With WC, we obtain for SrLiBiTe3 (P21/m) a hole mass (harmonic mean over directions) of 0.647 m_e.
With AM05, we obtain for a neutral Pd vacancy (3-fold site) in Pd5S2 (P-1) (28-atom cell, S-rich) (remark: doubtful: it includes the strain energy of another functional's geometry) a formation energy of 0.5 eV.
With hybrid DFT (HSE06), we obtain for neutral Ar at an interstitial site (Ar_i) in molybdenum(V) fluoride (MoF5) (C2/c) (cell size N_atoms = 36) a calculated widest gap near the Fermi level of 1.699 eV, a calculated gap between filled and empty levels of 0.103 eV, a net spin moment of the cell of 6 μB and a largest spin moment on one atom of 1.139 μB.
Calculations on Ru2Co3 (C2/m) with DFT (r2SCAN) yield a volume of 12 Å³/atom.
Calculations on substitutional Pb on the Mo site (Pb_Mo) (next to 3 Mo, 1 Ti and 12 V) in TiV8Mo3 (P3m1) (1/9 substitution) with r2SCAN+SOC yield a substitution energy of 1.3 eV.
With DFT (r2SCAN), we obtain for substitutional As on the Ge site (As_Ge) in A15 Cr3Ge (1/8 substitution) a density of states within about 0.4 eV of the Fermi level of 0.732 states/eV per atom.
With hybrid DFT (HSE06), we obtain for a neutral Ga-on-Pt antisite defect (Ga_Pt) in ScPtGa (P-6m2) (36-atom supercell, referenced to the pure elements) (remark: doubtful: it includes the strain energy of another functional's geometry) a formation energy of 0.9 eV.
With DFT (PBEsol), we obtain for a neutral As-on-In antisite defect (As_In) (site 4 of 4) in In4Ga4P3As5 (Pm) (32-atom supercell, referenced to the pure elements) a formation energy of 1.4 eV.
With DFT (r2SCAN), we obtain for the (11-20) surface plane of NiCu2Al (R3m) (6.5 Å thick layer) a mean distance to the nearest neighbour of 2.402 Å, a distance between the film's outermost nuclei of 5.669 Å and a shortest distance between two atoms of 2.312 Å.
With DFT (PBEsol), we obtain for a neutral vacancy on the W sublattice (V_W) (site 1 of 2) in Cr2TiW2N5 (P3m1) (cell size N_atoms = 40) (remark: doubtful) a density of states within about 0.4 eV of the Fermi level of 0.612 states/eV per atom, a spin polarisation near the Fermi level of 7.32 %, a net spin moment of the cell of 0.854 μB and a largest spin moment on one atom of 1.601 μB.
Calculations on a neutral Cu-on-Pt antisite defect (Cu_Pt) (next to 4 Cu and 8 Pt) in Pt3Cu2 (P4/m) (platinum-rich, 30 atoms/cell) with r2SCAN+SOC (remark: doubtful: it includes the strain energy of another functional's geometry) yield a formation energy of 0.1 eV.
With DFT (PBEsol), we obtain for Ag8CuSn2 (C2/m) a volume of 17 Å³/atom.
With DFT (r2SCAN), we obtain for a (101) film of MoSi2 (about 12 Å thick, with As for the outermost Si) a work function of 4.8 eV.
Calculations on substitutional Mg on the Ca site (Mg_Ca) in CaCu3Se3 (R-3) (1/4 substitution) with r2SCAN+rVV10 (remark: doubtful: it includes the strain energy of another functional's geometry) yield a substitution energy of 2.0 eV.
With r2SCAN+SOC, we obtain for a neutral Ge-on-Cu antisite defect (Ge_Cu) (4-fold site) in La2Cu3Ga4Ge (P-4m2) (40-atom supercell, referenced to the pure elements) (remark: doubtful: it includes the strain energy of another functional's geometry) a formation energy of -0.1 eV.
With hybrid DFT (HSE06), we obtain for substitutional Mn on the Co site (Mn_Co) (site 1 of 3) in Co7B3 (P63mc) (1/28 substitution) (remark: doubtful: the cell isn't fully relaxed) a density of states within about 0.4 eV of the Fermi level of 0.150 states/eV per atom, a spin polarisation near the Fermi level of 25.39 %, a net spin moment of the cell of 46 μB and a largest spin moment on one atom of 3.506 μB.
With hybrid DFT (HSE06), we obtain for a neutral vacancy on the Ag sublattice (V_Ag) (site 1 of 2) in Ag2ZnCl4 (I-4) (cell size N_atoms = 35) (remark: doubtful: a missing or small moment may come from starting with too little spin, or none) a calculated widest gap near the Fermi level of 3.950 eV and a calculated gap between filled and empty levels of 0.000 eV.
With DFT (r2SCAN), we obtain for the (001) surface plane of Au4Cu4Ge (I4/mmm) (3.8 Å thick layer) a work function of 4.8 eV.
With rVV10, we obtain for Ru3AuAl4 (Pmmm) a density of states within about 0.4 eV of the Fermi level of 0.280 states/eV per atom.
Calculations on HfTa2Te6 (C2/m) with rVV10 yield a bulk modulus of 34 GPa.
Calculations on Zr substituting for Hf in Co2HfSi2 (I4/mmm) (1 in 5) with DFT (PBEsol) yield a substitution energy of -0.3 eV.
With rev-vdW-DF2, we obtain for the (101) surface of Rh5Cu (P4/mmm) (10.4 Å film) a density of states within about 0.2 eV of the Fermi level of 1.455 states/eV per atom.
With optB88-vdW, we obtain for the (11-20) surface plane of Ti2PtAgAl2 (P-6m2) (4.4 Å thick layer) a density of states within about 0.2 eV of the Fermi level of 1.366 states/eV per atom.
Calculations on the (100) surface plane of Ti2In5 (P4/mbm) (9.9 Å thick layer) with DFT (r2SCAN) yield a work function of 3.9 eV.
With DFT (PBEsol), we obtain for the (111) surface plane of L12 titanium trialuminide (Pm-3m) (4.6 Å thick layer) (remark: doubtful: the average over energy may be far from the value at the Fermi level itself, and can even change the other way) a density of states within about 0.2 eV of the Fermi level of 0.944 states/eV per atom.
Calculations on the (100) surface plane of Ag3Zn4Al4 (P-1) (9.4 Å thick layer) with DFT (PBEsol) yield a density of states within about 0.2 eV of the Fermi level of 0.334 states/eV per atom.
With GAM, we obtain for the (110) surface plane of Ti3NbRu4 (P4/mmm) (10.8 Å thick layer) (remark: doubtful: it includes the strain energy of another functional's geometry) a surface energy of 2.8 J/m2.
Calculations on a neutral Ru-on-Au antisite defect (Ru_Au) in Y3RuAu2 (P4/mmm) (cell size N_atoms = 24) with DFT (PBEsol) yield a density of states within about 0.4 eV of the Fermi level of 0.532 states/eV per atom.
With SG4, we obtain for substitutional Pt on the Au site (Pt_Au) in A15 Ta3Au (1/8 substitution) a density of states within about 0.4 eV of the Fermi level of 1.090 states/eV per atom.
With hybrid DFT (HSE06), we obtain for YWN3 (C2/m) a volume of 14 Å³/atom.
With BLYP, we obtain for Ca2MgRh3 (P63/mmc) (remark: doubtful: it includes the strain energy of another functional's geometry) a formation energy of -0.6 eV/atom.
With HSE06+D3, we obtain for a nanosheet of TiP2O6F2 (P-3m1) (2-layer) a calculated smallest direct gap of 4.141 eV and a hole mass (harmonic mean over directions) of 1.230 m_e.